1. the reaction SiIOC(CH3)(CHC(CH3)(O))* → SiOC(CH3)(CHC(CH3)(O))* + I* on Si-terminated CoSi2(111): rev-vdW-DF2 (remark: not checked against measurements) reaction energy with each species adsorbed separately 0.07 eV
2. a-Si3N4 with 4.3 NH2/nm² and 4.3 NH/nm², reaction N-H* + SiH2I2 → N-SiH2I* + HI, 1.16 nm² periodic slab model: ωB97M-V//r²SCAN+rVV10 with a CCSD(T) cluster correction (remark: not checked against measurements; its edge-sharing tetrahedra may be unusually reactive; one patch of a glass that a learned potential made; the adsorbed by-product has given its proton to another atom; the slab has a lower form) ΔE, separated reactants → adsorbed products -1.42 eV, energy required to desorb the gaseous product 1.04 eV
3. reaction Ru(EtCp)* → Ru* + (EtCp)* on Ru(0001): r²SCAN+rVV10//rev-vdW-DF2 (remark: this method puts whole depositions too far uphill) reaction energy with each species adsorbed separately -0.04 eV
4. amorphous HfO2 with 6.7 OH per nm², reaction [C4H9S]* + Hf(NMe2)4 → NMe2* + [C4H9S]Hf(NMe2)3 (Hf(NMe2)4 = tetrakis(dimethylamido)hafnium) at a full inhibitor layer of butanethiol (bound by BuSH + OH* → C4H9S* + H2O; 3.3 per nm²), 1.19 nm² cell: HSE06-D3(BJ)//r²SCAN+rVV10 (remark: not checked against measurements; one patch of a glass that a learned potential made) ΔE, separated reactants → adsorbed products -0.31 eV, E(separated products) − E(separated reactants) 0.14 eV
5. elementary step CH3NCH2* + * → CH3NCH* + H* on C54-TiSi2(111) with Si termination: r²SCAN+rVV10//rev-vdW-DF2 (remark: not checked against measurements) reaction energy with each species adsorbed separately 0.23 eV
6. splitting of chemisorbed CH3CH2CH3 into adsorbed CH3CH2CH2 and a hydrogen adatom on Al-terminated Al3Ta(110): RPBE//rev-vdW-DF2 (remark: not checked against measurements) reaction energy with each species adsorbed separately 0.77 eV
7. phosphorus-doped oxide (PSG) with 1 P per 8 Si (Si32P4O74 cell), reaction Si-O + H2O → Si-OH + H-O of one molecule with one Si-O bond, avg. over 3 typical bond sites: r²SCAN+rVV10 (remark: this method missed its lab check on reaction energies; the glass is a bond-switching model; at some sites it includes a lasting rearrangement of the glass) energy of the product minus that of the free molecule plus the empty glass 0.33 eV
8. surface reaction CH2CC_ads → CHCC_ads + H_ads on single-crystal Ni(111): RPBE//rev-vdW-DF2 (remark: not checked against measurements) reaction energy with each species adsorbed separately 0.32 eV
9. amorphous Al2O3 with 7.2 OH per nm², reaction Mo(MeCp)(CO)2(NO) → Mo(MeCp)(CO)(NO)* + CO (Mo(MeCp)(CO)2(NO) = dicarbonyl(methylcyclopentadienyl)(nitrosyl)molybdenum), 1.11 nm² cell: rev-vdW-DF2//r²SCAN+rVV10 (remark: not checked against measurements; one patch of a glass that a learned potential made; the slab has a lower form) ΔE, separated reactants → adsorbed products -0.03 eV, E(separated products) − E(separated reactants) 0.15 eV, energy required to desorb the gaseous product 0.19 eV
10. clean Cu(111), reaction [CH3O3S]* + Hf(NMe2)4 → NMe2* + [CH3O3S]Hf(NMe2)3* (Hf(NMe2)4 = tetrakis(dimethylamido)hafnium) at a full inhibitor layer of methanesulfonic acid (bound by MeSO3H → CH3SO3* + ½ H2; 5.4 per nm²), 1.48 nm² periodic slab model: optB88-vdW//r²SCAN+rVV10 (remark: not checked against measurements; a surface atom is drawn up, over an unknown barrier; includes a rearrangement of the surface; the reference layer relaxed to a lower form) ΔE, separated reactants → adsorbed products -1.23 eV
11. amorphous AlOF, ligand transfer F* + Si(CH3)4 → CH3* + SiF(CH3)3, which hands CH3 to a top Al atom (originally bonded to 4 F and 2 O), 1.39 nm² cell: r²SCAN+rVV10 (remark: not checked against measurements; one site of one small amorphous model; the ligand ends on another atom; the starting site has a lower form) energy of reaction between the separated reactants and the separated products 0.63 eV, ΔE_des of the gaseous product 0.22 eV
12. 2×1-reconstructed Si(001) with unrebonded SB steps, otherwise H-terminated, reaction SnCl4(g) → SnCl3* + Cl* (dissociative adsorption) at two neighbouring atoms of a step's edge (bare Si and bare Si), 4.73 nm² simulation cell: RPBE//r²SCAN+rVV10 (remark: not checked against measurements) energy of the product at the best site found, relative to the separated reactants -1.80 eV